CAM-B3LYP gives Rb2LiAgBr2Cl2 (space group Pmm2) a theoretical band-gap energy of 6.63 eV. optPBE-vdW predicts that Sn5GeSi4 (space group Cm) has a theoretical band-gap energy of 0.00 eV. HSE06 predicts that Au2B2S2TeSe (space group C2) has a theoretical band-gap energy of 1.04 eV. PBEsol+D3 gives SnGe2SiSe8 (space group P-4) (+1% biaxial strain in the (100) plane, other dimensions held) a theoretical band-gap energy of 1.74 eV.